Computed values

## RbSn2PCl6 [P4/mmm], +2.4% biaxial strain in the (100) plane, other dimensions held
GGA-PBE results
theoretical band gap: 0.00 eV

## cubic BaSrRu2O6 [Fm-3m]
BLYP results
theoretical band gap: 0.00 eV